Computed values

With r2SCAN, we obtain for orthorhombic ordered Mg0.5Zn0.5O [Pna2_1] a volume of 11.8 Å³ per atom. Calculations on orthorhombic Ta3CAs [Cmcm] with r2SCAN yield a net moment of 0.00 μB per atom. Calculations on CsGeClF2 [P21/m] with r2SCAN+rVV10 yield a net moment of 0.00 μB per atom. Calculations on monoclinic K3AgW2O8 (potassium silver tungsten oxide) [C2/c] with HSE06 yield a calculated band gap of 4.95 eV. With r2SCAN, we obtain for monoclinic LaSiP3 [P2_1/c] a density of 3.90 g/cm³, an energy above competing phases of 5 meV/atom and a cohesive energy of 4.62 eV/atom. Calculations on YTh3C3O [Pm-3m] with anisotropic Eliashberg theory in PBEsol yield a superconducting temperature by anisotropic Eliashberg theory of 7.7 K. Calculations on orthorhombic CrCl2 (chromium chloride) [Pnnm] with r2SCAN+rVV10 yield a mean electron mass of 3.93 electron masses. With r2SCAN, we obtain for cubic intermetallic Rh2FeGa [Fm-3m] a largest atomic moment of 3.42 μB, a magnetisation of 0.97 T, a size of the spin polarisation at Fermi level of 76 % and a lead of parallel spins over the best other order of 38.4 meV per magnetic atom. With HSE06, we obtain for TlI-type TlBr a calculated band gap of 2.74 eV. As measured, TlBr (CsCl type, Pm-3m) has a band gap of 2.68 eV. With r2SCAN+rVV10, we obtain for orthorhombic LiGaTeCl2 [Pmn2_1] a volume of 26.3 Å³ per atom. With HSE06, we obtain for tetragonal Na2SnAs2 (sodium tin arsenide) [P-4m2] a calculated band gap of 0.00 eV. Calculations on Rb5AgSb2 [R-3m] with a learned potential, at 300 K with vibrations, on a structure that the potential relaxed and DFT didn't yield a volume at 300 K with vibrations by a learned potential of 41.47 Å³ per atom. With HSE06, we obtain for tetragonal Cs3PdF5 (cesium palladium fluoride) [P4/mbm] a calculated least direct gap of 4.75 eV. With r2SCAN, we obtain for rhombohedral La2NCl [R-3m] a net moment of 0.00 μB per atom. Calculations on tetragonal intermetallic SrLuAu4 [P4/mmm] with r2SCAN yield an energy of formation of -0.73 eV per atom. Calculations on rhombohedral AgMgInI6 (silver magnesium indium iodide) [R3] with r2SCAN with spin-orbit coupling yield a spin splitting at the valence edge in r2SCAN of 6 meV, a Rashba coefficient of the valence edge in r2SCAN of 0.04 eV Å, a spin splitting at the conduction edge in r2SCAN of 34 meV and a valley splitting of the valence edge in r2SCAN of 0.000 meV.